Relaxed structures from a DFT study of a recoiling Si atom in Si2N2O; sinoite structure, axes c < b < a, bonded to 3 N and 1 O, 200-atom cell at 0 K, 59° from pointing at a bonded neighbour, on a line that passes 1.5 Å from the N atom 0.9 Å ahead

They can include metastable forms, forms that only their symmetry keeps from distorting, and reference structures, such as a clean host or a free molecule. Many lattices were held, and may come from another functional. Learned potentials proposed many of the starting structures, and made any amorphous part.

A supercell after a recoil (80 N, 40 O and 80 Si atoms), relaxed in r2SCAN:
200
Lattice="8.8825 -5.4931 9.7056 -13.3237 2.7465 4.8528 0 -10.9861 -9.7056" pbc="T T T"
O 0.146 -9.827 -7.397
Si -1.461 -10.19 -7.255
N -1.819 -10.411 -5.589
N -2.339 -7.612 -5.604
O -4.303 -9.459 -5.105
O 0.164 -6.699 -5.141
Si -1.408 -6.35 -4.864
Si 2.021 -11.549 -4.846
Si -5.876 -9.099 -4.806
Si -2.745 -9.116 -4.843
N -1.816 -11.746 -3.221
N 2.173 -11.621 -3.185
N -2.354 -8.958 -3.179
N 2.649 -8.872 -3.164
N -10.667 -6.158 -3.188
N -6.777 -6.169 -3.162
N -1.75 -6.204 -3.184
N -6.169 -8.892 -3.125
N -11.464 -9.065 -3.024
O 4.601 -12.581 -2.685
O 0.149 -9.893 -2.729
O -4.249 -7.029 -2.691
O 0.116 -4.301 -2.678
O -8.734 -9.598 -2.612
Si -1.429 -10.221 -2.462
Si 3.043 -12.923 -2.4
Si -7.144 -10.121 -2.421
Si 1.724 -10.111 -2.41
Si -5.812 -7.386 -2.405
Si -2.698 -7.429 -2.432
Si -11.585 -7.316 -2.367
Si -7.131 -4.653 -2.425
Si -1.443 -4.675 -2.435
N -1.781 -10.338 -0.777
N -2.351 -7.576 -0.753
N -10.949 -7.38 -0.78
N -6.762 -4.776 -0.763
N -1.806 -4.828 -0.757
N -2.384 -2.082 -0.757
N 6.522 -13.052 -0.741
N 2.634 -13.048 -0.749
N 2.045 -10.296 -0.742
N -6.849 -10.214 -0.696
N 2.665 -7.551 -0.733
N -6.133 -7.509 -0.718
N 2.027 -4.801 -0.737
N -10.584 -4.7 -0.741
O 0.13 -12.188 -0.251
O 4.566 -9.477 -0.264
O 0.142 -6.69 -0.291
O -4.312 -3.901 -0.255
O 4.55 -14.873 -0.229
O -4.282 -9.444 -0.242
O -8.615 -6.581 -0.162
O 0.083 -1.178 -0.229
Si 2.969 -14.57 0.04
Si 6.124 -14.56 0.006
Si -1.441 -11.845 0.004
Si 1.695 -11.822 0.015
Si -2.712 -9.092 -0.013
Si 3.017 -9.077 0.009
Si -5.839 -9.041 0.028
Si -7.038 -6.267 0.035
Si -1.417 -6.334 -0.008
Si 1.701 -6.321 -0.011
Si -2.745 -3.594 -0.008
Si -11.612 -3.529 0.005
Si -5.875 -3.525 0.01
Si -1.493 -0.845 0.01
Si -10.137 -6.141 0.058
N 2.775 -3.489 1.625
N 2.585 -14.437 1.698
N 6.525 -14.446 1.681
N -6.802 -11.664 1.676
N -1.801 -11.684 1.688
N 2.08 -11.684 1.684
N 7.074 -11.688 1.685
N -6.199 -8.9 1.709
N -2.334 -8.924 1.661
N 2.646 -8.937 1.68
N -1.724 -6.168 1.682
N 2.031 -6.204 1.673
N -6.726 -6.135 1.708
N -11.266 -3.406 1.684
N -6.28 -3.404 1.656
N -2.377 -3.441 1.671
N -10.734 -0.657 1.672
N -6.863 -0.674 1.707
N -1.775 -0.745 1.725
O -4.37 -1.548 1.859
O -8.751 -4.339 2.12
O 4.577 -12.622 2.167
O 0.149 -9.832 2.179
O -4.252 -7.064 2.172
O 4.554 -7.062 2.195
O 0.187 -4.2 2.2
O -4.317 -12.531 2.253
Si 2.999 -12.947 2.443
Si 6.146 -12.929 2.434
Si -1.42 -10.165 2.422
Si 1.718 -10.176 2.438
Si -7.139 -10.15 2.431
Si -2.686 -7.408 2.418
Si 2.998 -7.425 2.429
Si 1.759 -4.681 2.386
Si -7.175 -4.629 2.443
Si -1.407 -4.638 2.434
Si -2.906 -1.953 2.382
Si -11.64 -1.896 2.439
Si -2.751 -12.907 2.456
Si -5.823 -7.384 2.46
Si -10.307 -4.615 2.454
Si -5.895 -1.898 2.452
Si -7.271 0.794 2.519
Si 0.767 -1.496 3.405
N 2.509 -2.143 3.992
N 2.702 -13.03 4.138
N -1.794 -10.308 4.097
N 2.067 -10.307 4.116
N 7.089 -10.326 4.104
N -2.348 -7.56 4.096
N 2.628 -7.567 4.102
N 6.492 -7.562 4.11
N -6.214 -7.54 4.126
N -6.909 -4.79 4.123
N -1.815 -4.787 4.093
N 2.089 -4.832 4.076
N -5.886 -2.112 4.091
N -2.898 -2.096 4.103
N -10.711 0.695 4.131
N -2.388 -13.065 4.163
O -0.486 -2.054 4.206
O -8.73 -1.131 4.169
N -7.005 0.915 4.167
O 0.149 -12.168 4.615
O -4.296 -9.409 4.621
O 4.575 -9.434 4.57
O 0.125 -6.635 4.582
O 4.57 -3.806 4.61
Si -10.167 -0.869 4.74
Si -1.416 -11.81 4.844
Si 6.142 -9.081 4.845
Si -1.445 -6.301 4.849
O -4.394 -4.284 4.762
Si -1.762 -1.018 4.792
Si -11.681 1.881 4.84
Si 1.728 -11.823 4.874
Si -5.87 -9.063 4.866
Si -2.725 -9.062 4.852
Si 3.016 -9.073 4.855
Si -7.197 -6.314 4.857
Si 1.695 -6.336 4.85
Si -2.912 -3.672 4.862
Si -5.894 -3.581 4.862
Si 3.001 -3.642 4.874
N -2.349 -8.911 6.527
N 2.67 -8.901 6.528
N 6.481 -8.94 6.528
N -6.847 -6.185 6.54
N -1.811 -6.165 6.522
N 2.059 -6.157 6.519
N 7.095 -6.183 6.534
N -6.274 -3.426 6.541
N -2.42 -3.441 6.51
N 2.614 -3.416 6.521
N -6.935 -0.645 6.681
O 0.179 -9.817 6.992
O -4.322 -7.1 6.995
O 4.576 -7.027 7.032
O 0.111 -4.298 7.018
O -4.349 -1.572 7.03
Si -5.958 -1.868 7.221
Si -10.17 0.736 7.2
Si -1.384 -10.112 7.275
Si -5.894 -7.416 7.275
Si -2.751 -7.395 7.276
Si 3.007 -7.383 7.288
Si 6.139 -7.414 7.27
Si -7.191 -4.651 7.281
Si 1.671 -4.659 7.294
Si -1.462 -4.646 7.275
Si -2.808 -1.952 7.292
N -2.411 -7.511 8.956
N 2.626 -7.52 8.952
N -1.811 -4.788 8.954
N 2.044 -4.8 8.958
N 7.041 -4.828 8.968
N -6.256 -2.052 8.957
N -2.4 -2.073 8.961
O 0.11 -6.654 9.447
O -4.328 -3.932 9.444
Si -1.452 -6.293 9.715
Si 1.678 -6.306 9.744
Si -5.895 -3.563 9.693
Si -2.768 -3.58 9.723
Si -7.148 -0.785 9.688
N -2.424 -3.429 11.407
O 0.08 -4.285 11.814
Si -1.451 -4.659 12.148
Si -5.89 -1.923 12.141
